Simulation summary

With r2SCAN with semicore states, we obtain for an In atom (bonded to 6 O at 2.07 to 2.43 Å) in amorphous InGaZnO_x (In/Ga/Zn molar ratio 10/1/1) (quenched structure 3, no defects) (remark: such values missed their lab check, which had only other elements; a learned potential made the glass) a ¹¹⁵In NQCC (C_Q) of -207 MHz.
With harmonic transition-state theory on RPBE//rev-vdW-DF2, we obtain for the reaction TaBr2* + H* → TaBr* + HBr* on N-terminated ε-TaN(10-11) (remark: only an estimate, as no saddle converged) a log10 of the forward reaction rate per site in s⁻¹ at unit coverages and 200 °C of -17.3, a log10 of the forward reaction rate per site in s⁻¹ at unit coverages and 300 °C of -11.8, a log10 of the forward reaction rate per site in s⁻¹ at unit coverages and 400 °C of -7.9 and a log10 of the reverse rate constant in s⁻¹ at 300 °C, per site at unit coverages of 6.9.